vdW-DF-cx gives rutile NbO₂ (remark: doubtful: it includes the strain energy of another functional's geometry) a relative energy E_rel (reference: I41/a structure) of 25.35 meV per atom.
SOGGA gives HgK₂SiTe₄ (space group P4/nbm) (P-42m order with 100% unlike pairs) a cell volume per atom of 31 Å³ per atom.
DFT (r2SCAN) predicts that MoScN₂ (space group Pmm2) has a cell volume per atom of 11 Å³ per atom.
DFT (LDA) gives Co6TiSi4 (space group P-6m2) (at 2 GPa) a density of electronic states g(E) within roughly 0.4 eV on either side of the Fermi level of 0.749 states/eV per atom.
DFT (r2SCAN) gives MgNiGaO4 (space group Imma) (+1% biaxial strain in the (100) plane) a theoretical band gap Eg of 0.0 eV.
rSCAN gives Al6NP4As (space group P3m1) (at 4 GPa) a cell volume per atom of 18 Å³ per atom.
BEEF-vdW gives W2Ru7Co (space group P3m1) (+2.25% shear strain between [1-100] and [0001]) a magnetic moment per atom of 0.0 Bohr magnetons per atom.
mBEEF predicts that Al₃Ag₄ (space group I4mm) (-1.2% biaxial strain in the (001) plane) has a theoretical band gap Eg of 0.0 eV.